DFT results

W3Se4S2 (space group P-6m2, no. 187), Se-on-S antisite defect, in the growth that favours it most; r²SCAN+rVV10 with HSE06 band edges (remark: The perfect crystal gains by a distortion that a defect or a carrier set off in another calculation, so it is probably unstable at 0 K, and these numbers are for the undistorted form; Its formation energy is below zero at every Fermi level, so either the crystal takes up this defect in bulk, or a competing phase that would limit it isn't listed); formation energy at the VBM for charge state 0 -0.12 eV; formation energy at the VBM for charge state -1 1.59 eV